tetragonal BaTiO₃ [P4mm], Asᵢ center by DFT (r2SCAN) (remark: the perfect host is probably unstable at 0 K; a lower state may be missing; the spin is unsure) -> number of unpaired electrons in the +5 charge state 0.0, number of unpaired electrons in the +4 charge state 1, number of unpaired electrons in the +3 charge state 0.0, number of unpaired electrons in the -1 charge state 0.0, As site-projected magnetic moment inside the PAW augmentation sphere, defect charge +4 0.27 μB
reaction Pt(CH2)(CH3)2(Cp)* → Pt(CH3)2(Cp)* + CH2* on Si-terminated PtSi(011) (axes b < a < c) by optB88-vdW//rev-vdW-DF2 (remark: this method puts whole depositions too far uphill) -> ΔE_rxn (species adsorbed separately) 0.18 eV
non-crystalline InGaZnO₄, Zn atom (bonded to 4 O; 3.67 Å from the defect) at interstitial H (charge +1; as a hydroxyl; nearest metals In at 2.4 Å, In at 2.7 Å, Zn at 2.8 Å, Ga at 2.8 Å and In at 2.9 Å) by DFT (r2SCAN) (remark: not checked against measurements; a learned potential made the glass; without the cell's charged background, about 0.2 eV higher per unit of positive charge; with the core hole its sign may differ) -> Zn 1s binding energy shift in the initial-state approximation, relative to the Zn mean in the pristine film -0.37 eV, initial-state ΔBE(Zn 1s) vs. the same atom without the defect 0.14 eV
RhH(PF3)4 adsorbed on Rh(111) precovered with 5.1 P per nm², 1.57 nm² cell by RPBE//rev-vdW-DF2 (remark: the same calculation in rev-vdW-DF2 missed its lab check on clean surfaces) -> Ead (negative = bound) 0.33 eV
dimerized Si(100) (2×1) precovered with one H per dimer atom and loaded with an additional 0.8 HCl per nm², recoil ejection of H from the surface, T = 0 K, cell area A = 1.18 nm², E_recoil = 3.693 eV, outward and ⊥ surface, H bound to 1 surface Si, height −0.49 Å relative to the topmost atom, single trajectory by r2SCAN molecular dynamics -> hydrogen height increase Δh at 2.14 fs 0.53 angstrom, hydrogen height increase Δh at 4.95 fs 1.05 angstrom, hydrogen height increase Δh at 9.2 fs 1.56 angstrom, hydrogen height increase Δh at 15.28 fs 2.06 angstrom
α-cristobalite SiO2(101) with 4.9 single silanols per nm², Hf atom (in Cl2HHfO2; bonded to 2 O and 2 Cl, and to 2 O of the surface) of the adsorbed product of the step O-HfCl3* + H2O2 → O-HfCl2(OOH)* + HCl (earlier: HfCl4 binds at O-H and loses Cl as HCl), coverage 0.61 per nm² by r2SCAN ΔSCF on r2SCAN+rVV10 geometries (remark: its lab check passed, but had no case like this; its calibration, in a metal, may not carry over; the product may have lower forms; less sure for a transition metal in a compound) -> Hf 4f7/2 binding energy (referenced to the vacuum level of the adsorbate-free surface, calibrated to one measured line) 23.23 eV
the gas-phase protolysis TiCpCl3 + HCOOH → Ti(HCOO)CpCl2 + HCl by CCSD(T)//ωB97X-D3(BJ) (remark: the same calculation in ωB97M-V missed its lab check on transition metals' reaction enthalpies) -> molar reaction enthalpy ΔrH at T = 298 K 14.7 kJ mol⁻¹
neutral Sc atom interacting with a neutral Cr atom in vacuum, lowest potential curve found, separated-atom asymptote set to zero by scalar-relativistic PBE0 (remark: not checked against measurements) -> interaction energy ΔE_int at 1.1 Å 37.32 eV, interaction energy ΔE_int at 1.2 Å 22.45 eV, interaction energy ΔE_int at 1.3 Å 13.23 eV, interaction energy ΔE_int at 1.4 Å 7.304 eV, interaction energy ΔE_int at 1.5 Å 3.883 eV, interaction energy ΔE_int at 1.6 Å 2.029 eV
decomposition of adsorbed SiBrCH₃ to adsorbed SiCH₃ and adsorbed Br on the silicon-terminated (101̄1) face of hexagonal MoSi₂ by RPBE//rev-vdW-DF2 (remark: the surface itself rearranges; no saddle, as the path falls straight to the products) -> energy of the highest point on the proposed path relative to the adsorbed reactant 0.26 eV
pristine Mo(110) slab, band of the up-and-down vibration of H bonded to three Mo (mixed with the in-plane vibration of H bonded to three Mo; 2 modes per cell) at the reacting site after the step H2 → H* + H* (H2 dissociates at a bond to H), 1.1 nm² surface cell by r2SCAN+rVV10 (remark: the product may have lower forms) -> fraction of the band's vibrational character from the assigned motion 68 %
CH₃N(C)CH* dissociation into CH₃NC* and CH* on Ni(111) by harmonic transition-state theory on rev-vdW-DF2 (remark: this method missed its lab check on barriers) -> log10 of the rate constant of the forward reaction in s⁻¹ at 200 °C 9.0, log10 of the rate constant of the forward reaction in s⁻¹ at 300 °C 9.7, log10 of the rate constant of the forward reaction in s⁻¹ at 400 °C 10.2, log10(k_rev/s⁻¹) at 300 °C, per site at unit coverages 0.9
rutile TiO₂ codoped with 1 La_Ti and 1 F_O per 16 f.u., lowest-energy configuration in the search, zero-stress geometry, symmetry Cm by r2SCAN+rVV10 (remark: not checked against measurements; the rutile cell is partly reconstructed; the rutile cell can't hold a distortion that may lower it) -> ECN of La 6.1, largest deviation of La from its ideal lattice site 0.38 angstrom, largest deviation of O from its ideal lattice site 0.50 angstrom, largest deviation of F from its ideal lattice site 0.23 angstrom
Cu [Fm3̄m], (111) cleavage through a layer of substitutional Ca on Cu sites, Γ_Ca = 4.52 nm⁻² (1 per 4 primitive 2D cells), cell charge q = 0, cleaved between atomic planes spaced by 2.06 Å by PBEsol on rescaled r2SCAN geometries (remark: not checked against measurements) -> relaxed work of separation W_sep (both surfaces combined) 1.387 J m⁻²
Nb-doped In₂O₃ (Ia-3, 9.5×10²⁰ cm⁻³, 3.12% of In sites substituted), neutral dopant in a periodic supercell, site coordinated by 6 O, undoped r2SCAN lattice parameters, site symmetry 2, without SOC by DFT (r2SCAN) (remark: not checked against measurements; another form is close in energy, and other methods may prefer it) -> Fermi energy measured from the bottom of the conduction band in the dopant-free host with as many added electrons and a uniform neutralizing background 1.702 eV
the Mo-terminated A15 Mo3Al(001) / 2.7 O atoms per nm² / AlMo2-terminated A15 Mo3Al(001) junction, listed from the bottom up, close-packed rows parallel by DFT (r2SCAN) (remark: an idealized interface) -> oxygen net Bader charge per unit area -3.9 e/nm²
α-Al₂O₃ [R3̄c], As_O center, in the q = -1 charge state by DFT (r2SCAN) -> As off-centering distance d_off 0.15 angstrom
H at an interstitial site in amorphous In-Ga-Zn oxide (In:Ga:Zn = 2:1:2 at. ratio), Δμ = 0 relative to ½H₂, EF = CBM, sample 1 with 161 atoms by DFT (r2SCAN) (remark: a learned potential made the glass; not checked against measurements) -> defect formation energy at the lowest-energy site, q = +1 -1.28 eV, lowest formation energy over sites at charge -1, considering only hydride configurations at -1 1.17 eV
amorphous HfO₂ with 6.7×10¹⁴ F atoms/cm², reaction Hf* + 4 F* + 2 SiBr4(g) → Hf vacancy + HfF2Br2(g) + 2 SiFBr3(g) at a top Hf atom (originally bonded to 5 F and 1 O), 1.19 nm² supercell by ωB97M-V//r2SCAN+rVV10 (remark: r2SCAN+rVV10 missed its lab check on which materials etch; one patch of a glass that a learned potential made; the surface is metastable, as it has a lower form) -> overall reaction energy, normalised to the number of atoms removed 3.79 eV
clean monoclinic ZrO₂(1̄11) surface, surface Zr atom (bonded to 6 O, and to N of the adsorbate; 0.8 Å below the adsorbate-free surface's top heavy atom) beside intact adsorbed SiMe2(NMe2)2, surface coverage 0.75 nm⁻² by r2SCAN+rVV10 -> minimum Zr–O bond length 2.01 angstrom, maximum bond distance r_max(Zr–O) 2.29 angstrom, substrate–adsorbate bond distance d(Zr–N) 2.54 angstrom
amorphous multicomponent oxide with In, Ga and Zn cations in a mole ratio of 1:3:2, In atom (bonded to 6 O; 3.77 Å from the defect) at an O vacancy holding one H (charge +1; as H on metal; the missing O was bonded to 1 In and 3 Ga; nearest metals Ga at 1.6 Å, Ga at 2.3 Å, In at 2.4 Å, Ga at 2.5 Å and Ga at 3.1 Å) by LAK on r2SCAN geometries (remark: such values missed their lab check, which had only other elements; a learned potential made the glass) -> QCC C_Q for In-115 150 MHz
wurtzite GaN, Ge_N center, charge +2, spin 3/2, about C3v symmetry, nucleus: N with 4 Ga at 1.90 to 1.97 Å, 3.25 Å from the atom with the most spin, mean of 6 alike by r2SCAN on HSE06 geometries (remark: in a test radical the isotropic part was over 25% off the all-electron value) -> isotropic ¹⁴N hfcc 4.12 MHz, axial part b of the ¹⁴N hyperfine interaction (A∥ = a_iso + 2b) 1.61 MHz
gaseous TaCl5⁻, doublet, anion of: tantalum pentachloride by ωB97X-D3(BJ) -> Ta Hirshfeld charge 0.41 e, least positive chlorine partial atomic charge (Hirshfeld) -0.34 e, Hirshfeld charge of the most positive chlorine atom -0.22 e, Hirshfeld spin population on the Ta atom 0.78, lowest integrated spin density on a single Cl atom (Hirshfeld partitioning) 0.00, maximum Hirshfeld spin population ρs(Cl) 0.07
isolated slab with 6 metal-atom layers built from bulk ferroelectric Pca21 HfO₂ in the (001) orientation, polar axis c, 1×2 cell, with 2 × (OH⁻ added on the positive face and H⁺ added on the negative face), doped with 1 Ta for Hf and 1 N for O per 52 Å² cell, dopants in the outermost cation layer at the polarization's negative face by one-shot HSE06 on r2SCAN+rVV10 orbitals and geometries (remark: the same calculation in r2SCAN+rVV10 missed its lab check; includes a lasting rearrangement of the host) -> segregation energy from the film's middle (negative if favorable) -1.239 eV per Ta
Pd₂Si [P6̄2m], unsupported 0.56-nm-thick nanosheet with (101̄0) faces, made, slab of 7 atomic planes cleaved to leave Pd 0.34 Å above the underlying Si plane on each face, conduction along [12̄10] at 300 K by PBEsol on rescaled r2SCAN geometries (remark: not checked against measurements) -> ballistic Landauer conductance per unit width at μ − EF = -0.2 eV 3.44 G₀/nm, ballistic Landauer conductance per unit width at μ − EF = -0.1 eV 2.98 G₀/nm, ballistic Landauer conductance per unit width at μ − EF = +0.1 eV 2.04 G₀/nm, ballistic Landauer conductance per unit width at μ − EF = +0.2 eV 2.03 G₀/nm